Calculations on Mo1 Ta2 (C2/m, no. 12) with r²SCAN yield a formation enthalpy of -0.14 eV atom⁻¹.

Calculations on Cu3 Ni1 O4 (Fmmm, no. 69) with rev-vdW-DF2 (remark: doubtful: it includes the strain energy of another functional's geometry) yield a formation enthalpy of -0.80 eV atom⁻¹.

Calculations on B1 Cl2 O3 Rb1 Zn2 (R32, no. 155) with SevenNet-l3i5 (machine-learned potential) yield a formation enthalpy of -1.87 eV atom⁻¹.

Calculations on Ag2 Au1 Bi1 Ca4 (R-3m, no. 166) with SOGGA yield a formation enthalpy of -0.51 eV atom⁻¹.

With optPBE-vdW, we obtain for LaRuSn3 (I4mm) (remark: doubtful: it includes the strain energy of another functional's geometry) a formation enthalpy of -0.45 eV atom⁻¹.

Calculations on HfTa2NbC4 (R3m) with PBEsol yield a formation enthalpy of -0.77 eV atom⁻¹.

Calculations on Ag1 Cl6 Rb2 Rh1 (P-3m1, no. 164) with r²SCAN yield a formation enthalpy of -1.41 eV atom⁻¹.

With PET-MAD-S 1.6 (machine-learned potential), we obtain for Mg3BN3 (P4/mmm) a formation enthalpy of -1.02 eV atom⁻¹.

Calculations on Bi2 Cs2 O5 (P1, no. 1) with WC (remark: doubtful: it includes the strain energy of another functional's geometry) yield a formation enthalpy of -1.26 eV atom⁻¹.

Calculations on Mn4FeNi5 (C2/m) with GAM (remark: doubtful: it includes the strain energy of another functional's geometry) yield a formation enthalpy of -0.15 eV atom⁻¹.

With HSE06, we obtain for As2 Ca1 Sr1 Zn1 (Cmc2₁, no. 36) a formation enthalpy of -1.13 eV atom⁻¹.

Calculations on Ge1 Ru2 (Pnma, no. 62) with BEEF-vdW yield a formation enthalpy of -0.09 eV atom⁻¹.

With HSE06, we obtain for Al1 Ga1 In2 S6 (C2/c, no. 15) a formation enthalpy of -0.80 eV atom⁻¹.

Calculations on Cr2 V3 W6 (C2/m, no. 12) with PBEsol yield a formation enthalpy of -0.04 eV atom⁻¹.

Calculations on Co2 Ga3 La3 (C2/m, no. 12) with PBEsol yield a formation enthalpy of -0.50 eV atom⁻¹.

With r²SCAN+SOC, we obtain for Ag1 Pt8 (P-31m, no. 162) a formation enthalpy of 0.02 eV atom⁻¹.